Calculated properties

1. sapphire (aluminium oxide), carbon on the aluminum site paired with a hydrogen interstitial defect (C(Al)–H(i)), most stable configuration of each charge state: HSE (remark: depends on the cell's size; not checked against measurements) change in formation energy at a hydrostatic volume change of -1.5% (charge +2, Fermi level at the valence band top) 170 meV, change in formation energy at a hydrostatic volume change of +1.5% (charge +2, Fermi level at the valence band top) -184 meV, change in formation energy at -2% biaxial strain in the (001) plane (charge +2, Fermi level at the valence band top) 67 meV, change in formation energy at +2% biaxial strain in the (001) plane (charge +2, Fermi level at the valence band top) 296 meV, change in formation energy at -1% strain under uniaxial stress along [100] in the most favourable orientation (charge +2, Fermi level at the valence band top) 4 meV, change in formation energy at +1% strain under uniaxial stress along [100] in the most favourable orientation (charge +2, Fermi level at the valence band top) 41 meV